Computed values

formula; system; theory; remark; mean static permittivity (at fixed strain); static permittivity normal to the film (at fixed strain, with its long axis along the film's normal and its twofold axis in the film's plane); mean optical permittivity; lowest principal static permittivity (at fixed strain); middle principal static permittivity (at fixed strain); highest principal static permittivity (at fixed strain)
monoclinic (P21/c) Hf0.5Zr0.5O2 with Zn on 3.12% of the cation sites and compensating vacancies on 1.56% of the O sites; clamped to the polar phase's (001) plane at -2% biaxial strain, in its own lowest orientation, one quasi-random Zr16Hf15ZnO63 cell; r2SCAN+rVV10; not checked against measurements; 17.5; 15.2; 4.73; 14.9; 18.4; 19.3